Simulation summary

We ran r2SCAN on AlPtLu (space group No. 62) and found that its mean energy of a set of vacancies is 1.91 eV. When Nb2OsAl3 (space group P63/mmc) is calculated with LDA, the mean energy of a set of vacancies is 2.45 eV.